Calculated properties

DFT-r2SCAN run on α-zirconium oxyphosphate (10-1) surface (C2/m), ZrO3 termination above O, from the bulk band edges finished: ionization potential (IP) = 7.38 eV